At the optB88-vdW//rev-vdW-DF2 level, Ru(hfac)2(CO)2 adsorbed on Ru(0001) (hfac: hexafluoroacetylacetonate) (remark: the same calculation in rev-vdW-DF2 missed its lab check) shows an adsorption energy (negative values indicate binding) of -3.48 eV and an E_form (ref. Ru(s), CH₄(g), H₂O(g), HF(g), H₂(g)) of 18.70 eV.
At the HSE06 on r²SCAN geometries level, an O atom (bonded to 1 In and 3 Zn; 3.88 Å from the defect) at an O vacancy holding one H (charge -1; as H on metal; the missing O was bonded to 1 Ga and 3 Zn; nearest metals Zn at 2.0 Å, Ga at 2.2 Å, Zn at 2.5 Å, Zn at 2.5 Å and Zn at 2.7 Å) in low-density a-InGaZnO₄ (ρ = 5.53 g/cm³) (remark: such values missed their lab check; a learned potential made the glass; it may ionize in a larger cell; metals trap two of the electrons, and in HSE06 such forms are almost never as stable as charge +1) shows a C_Q(¹⁷O) of -2.91 MHz.